| crystal | symmetry | theory | remark | highest phonon wavenumber at q = 0 (without LO–TO splitting) [1/cm] |
|---|---|---|---|---|
| rhombohedral Mg2PbHg2Te5 | R3m, No. 160 | PET-MAD-S 1.6 (machine-learned potential) | without LO-TO splitting | 263 |
| rhombohedral Ca2CoPt3 | R-3m, No. 166 | DFT (PBEsol) | not the ground state; without LO-TO splitting | 244 |
| hexagonal Sr2In | P-62m, No. 189 | WC | without LO-TO splitting | 123 |
| CoSnAl2 | Cmcm | HSE06 hybrid DFT | without LO-TO splitting | 340 |